1. monoclinic Ni2Pt8Ge (C2/m): r2SCAN meta-GGA electrons per atom (filled shells, Ge 4p) 2.7, band centre from the Fermi level (filled shells, Ge 4p) -5.25 eV
2. rhombohedral Cs3AuTe2 (R-3c): r2SCAN+rVV10 electrons per atom (filled shells, Te 5p) 5.1, band centre from the valence band top (filled shells, Te 5p) -0.95 eV
3. TlLa2InO6 (P21/c): r2SCAN meta-GGA electrons per atom (filled shells, O 2p) 4.9, band centre from the valence band top (filled shells, O 2p) -1.69 eV
4. iodosodalite (Na4Al3Si3O12I): r2SCAN meta-GGA electrons per atom (filled shells, I 5p) 5.7, band centre from the valence band top (filled shells, I 5p) -0.03 eV
5. orthorhombic Ag6AuZn5 (Immm): r2SCAN meta-GGA electrons per atom (filled shells, Ag 4d) 9.9, band centre from the Fermi level (filled shells, Ag 4d) -5.31 eV, electrons per atom (filled shells, Au 5d) 9.8, band centre from the Fermi level (filled shells, Au 5d) -4.67 eV, electrons per atom (filled shells, Zn 3d) 10, band centre from the Fermi level (filled shells, Zn 3d) -7.82 eV
6. TiPdAu4 (P21/m): r2SCAN meta-GGA electrons per atom (filled shells, Ti 3d) 2.8, band centre from the Fermi level (filled shells, Ti 3d) -2.30 eV, electrons per atom (filled shells, Pd 4d) 9.4, band centre from the Fermi level (filled shells, Pd 4d) -2.85 eV, electrons per atom (filled shells, Au 5d) 9.7, band centre from the Fermi level (filled shells, Au 5d) -4.86 eV
7. triclinic CuC10N2H8Br4 (P-1): r2SCAN+rVV10 electrons per atom (filled shells, C 2p) 2.7, band centre from the valence band top (filled shells, C 2p) -5.72 eV, electrons per atom (filled shells, Br 4p) 5.3, band centre from the valence band top (filled shells, Br 4p) -2.15 eV
8. rhombohedral Ba7Mn(BO3)6 (R-3): r2SCAN+U electrons per atom (filled shells, Ba 5p) 5.9, band centre from the valence band top (filled shells, Ba 5p) -10.43 eV, electrons per atom (filled shells, Mn 3d) 4.8, band centre from the valence band top (filled shells, Mn 3d) -4.19 eV, electrons per atom (filled shells, B 2p) 1.1, band centre from the valence band top (filled shells, B 2p) -3.88 eV
9. monoclinic Ti4VPd (C2/m): r2SCAN meta-GGA electrons per atom (filled shells, Ti 3d) 2.9, band centre from the Fermi level (filled shells, Ti 3d) -1.30 eV, electrons per atom (filled shells, V 3d) 3.9, band centre from the Fermi level (filled shells, V 3d) -1.66 eV, electrons per atom (filled shells, Pd 4d) 9.2, band centre from the Fermi level (filled shells, Pd 4d) -4.01 eV
10. trigonal CaEu(OH)2Cl2 (P3m1): r2SCAN meta-GGA electrons per atom (filled shells, H 1s) 0.3, band centre from the valence band top (filled shells, H 1s) -9.12 eV, electrons per atom (filled shells, Cl 3p) 5.6, band centre from the valence band top (filled shells, Cl 3p) -5.98 eV
11. Rb2PaUS6 (Fm-3m): r2SCAN+rVV10 electrons per atom (filled shells, U 5f) 2.9, band centre from the valence band top (filled shells, U 5f) -1.06 eV, electrons per atom (filled shells, S 3p) 4.5, band centre from the valence band top (filled shells, S 3p) -2.01 eV
12. tetragonal Pd2PtGa (P4/mbm): r2SCAN meta-GGA electrons per atom (filled shells, Ga 4p) 2.0, band centre from the Fermi level (filled shells, Ga 4p) -4.15 eV
13. monoclinic Cs2VPoSe2 (C2/m): r2SCAN+rVV10 electrons per atom (filled shells, Se 4p) 4.8, band centre from the valence band top (filled shells, Se 4p) -2.46 eV
14. orthorhombic Mg2Pt2Sn (Immm): r2SCAN meta-GGA electrons per atom (filled shells, Pt 5d) 9.3, band centre from the Fermi level (filled shells, Pt 5d) -3.65 eV, electrons per atom (filled shells, Sn 5s) 1.6, band centre from the Fermi level (filled shells, Sn 5s) -8.16 eV, electrons per atom (filled shells, Sn 5p) 3.3, band centre from the Fermi level (filled shells, Sn 5p) -3.92 eV
15. triclinic KVH2Cl8 (P-1): r2SCAN+rVV10 electrons per atom (filled shells, K 3p) 6.0, band centre from the valence band top (filled shells, K 3p) -11.75 eV, electrons per atom (filled shells, V 3d) 3.4, band centre from the valence band top (filled shells, V 3d) -3.12 eV, electrons per atom (filled shells, H 1s) 0.4, band centre from the valence band top (filled shells, H 1s) -5.24 eV
16. orthorhombic RhZnGa (Pmmm): r2SCAN meta-GGA electrons per atom (filled shells, Rh 4d) 8.6, band centre from the Fermi level (filled shells, Rh 4d) -2.98 eV, electrons per atom (filled shells, Zn 3d) 10, band centre from the Fermi level (filled shells, Zn 3d) -7.39 eV, electrons per atom (filled shells, Ga 4s) 1.2, band centre from the Fermi level (filled shells, Ga 4s) -7.05 eV
17. monoclinic K2ThSe3 (C2/m): r2SCAN+rVV10 electrons per atom (filled shells, K 3p) 6.0, band centre from the valence band top (filled shells, K 3p) -12.58 eV, electrons per atom (filled shells, Th 6d) 2.3, electrons per atom (filled shells, Th 5f) 0.6, band centre from the valence band top (filled shells, Th 5f) -0.46 eV, electrons per atom (filled shells, Se 4p) 4.9
18. orthorhombic Fe5Ni6Ga (Immm): r2SCAN meta-GGA electrons per atom (filled shells, Fe 3d) 6.7, band centre from the Fermi level (filled shells, Fe 3d) -3.16 eV, electrons per atom (filled shells, Ni 3d) 8.8, band centre from the Fermi level (filled shells, Ni 3d) -2.40 eV, electrons per atom (filled shells, Ga 4s) 1.3, band centre from the Fermi level (filled shells, Ga 4s) -7.81 eV
19. Zn4MnS5 (Cm): r2SCAN meta-GGA electrons per atom (filled shells, Zn 3d) 10, band centre from the valence band top (filled shells, Zn 3d) -6.32 eV, electrons per atom (filled shells, Mn 3d) 5.3, band centre from the valence band top (filled shells, Mn 3d) -2.24 eV, electrons per atom (filled shells, S 3p) 5.2, band centre from the valence band top (filled shells, S 3p) -2.79 eV
20. triclinic BaBiO(AsO4) (P-1): r2SCAN meta-GGA electrons per atom (filled shells, As 4s) 0.5, band centre from the valence band top (filled shells, As 4s) -8.16 eV, electrons per atom (filled shells, As 4p) 1.2, band centre from the valence band top (filled shells, As 4p) -4.60 eV, electrons per atom (filled shells, O 2p) 5.1, band centre from the valence band top (filled shells, O 2p) -2.22 eV
21. monoclinic CaAlSiO4F (C2/c): r2SCAN meta-GGA electrons per atom (filled shells, Al 3p) 0.6, band centre from the valence band top (filled shells, Al 3p) -4.78 eV, electrons per atom (filled shells, Si 3p) 0.9, band centre from the valence band top (filled shells, Si 3p) -3.90 eV, electrons per atom (filled shells, O 2p) 5.2, band centre from the valence band top (filled shells, O 2p) -2.26 eV
22. trigonal cadmium hexacyanoruthenate(II) (P-31m): r2SCAN meta-GGA electrons per atom (filled shells, N 2p) 3.9, band centre from the valence band top (filled shells, N 2p) -3.52 eV
23. SrCoNiGe2 (I-4m2): r2SCAN meta-GGA electrons per atom (filled shells, Ge 4p) 3.3, band centre from the Fermi level (filled shells, Ge 4p) -3.05 eV
24. Tl2Cd3Br8 (C2/m): r2SCAN+rVV10 electrons per atom (filled shells, Tl 6s) 2.0, band centre from the valence band top (filled shells, Tl 6s) -3.34 eV, electrons per atom (filled shells, Tl 6p) 0.8, electrons per atom (filled shells, Cd 4d) 10, band centre from the valence band top (filled shells, Cd 4d) -7.43 eV, electrons per atom (filled shells, Br 4p) 5.6
25. Zr3Cu4Sn2 (P-62m): r2SCAN meta-GGA electrons per atom (filled shells, Sn 5p) 3.2, band centre from the Fermi level (filled shells, Sn 5p) -3.12 eV
26. tetragonal W2Rh9Pt (P4/mmm): r2SCAN meta-GGA electrons per atom (filled shells, W 5d) 4.7, band centre from the Fermi level (filled shells, W 5d) -3.62 eV, electrons per atom (filled shells, Rh 4d) 8.2, band centre from the Fermi level (filled shells, Rh 4d) -3.19 eV, electrons per atom (filled shells, Pt 5d) 8.9, band centre from the Fermi level (filled shells, Pt 5d) -3.33 eV
27. C15 SrIr2: r2SCAN meta-GGA electrons per atom (filled shells, Ir 5d) 8.1, band centre from the Fermi level (filled shells, Ir 5d) -2.43 eV
28. monoclinic Cs3TlCe2Se6 (C2/m): r2SCAN+rVV10 electrons per atom (filled shells, Ce 4f) 1.0, band centre from the valence band top (filled shells, Ce 4f) -0.99 eV, electrons per atom (filled shells, Se 4p) 4.7, band centre from the valence band top (filled shells, Se 4p) -1.62 eV
29. cubic Na4Ga3Si3O12Cl (P-43n): r2SCAN meta-GGA electrons per atom (filled shells, Ga 4s) 0.5, band centre from the valence band top (filled shells, Ga 4s) -5.90 eV, electrons per atom (filled shells, Ga 4p) 0.8, band centre from the valence band top (filled shells, Ga 4p) -3.29 eV, electrons per atom (filled shells, Si 3p) 0.9, band centre from the valence band top (filled shells, Si 3p) -3.37 eV
30. Ti2Ni3Zn (P-3m1): r2SCAN meta-GGA electrons per atom (filled shells, Ti 3d) 3.0, band centre from the Fermi level (filled shells, Ti 3d) -2.47 eV, electrons per atom (filled shells, Ni 3d) 8.8, band centre from the Fermi level (filled shells, Ni 3d) -2.42 eV, electrons per atom (filled shells, Zn 3d) 9.9, band centre from the Fermi level (filled shells, Zn 3d) -7.33 eV
31. monoclinic As2Se2S (C2/m): r2SCAN+rVV10 electrons per atom (filled shells, As 4s) 1.9, band centre from the valence band top (filled shells, As 4s) -10.36 eV, electrons per atom (filled shells, As 4p) 2.7, electrons per atom (filled shells, Se 4p) 4.3, band centre from the valence band top (filled shells, Se 4p) -2.89 eV, electrons per atom (filled shells, S 3p) 4.5
32. tetragonal Cr3CoPd12 (P4/mmm): r2SCAN meta-GGA electrons per atom (filled shells, Cr 3d) 4.8, band centre from the Fermi level (filled shells, Cr 3d) -1.84 eV, electrons per atom (filled shells, Co 3d) 7.5, band centre from the Fermi level (filled shells, Co 3d) -2.69 eV, electrons per atom (filled shells, Pd 4d) 9.3, band centre from the Fermi level (filled shells, Pd 4d) -2.81 eV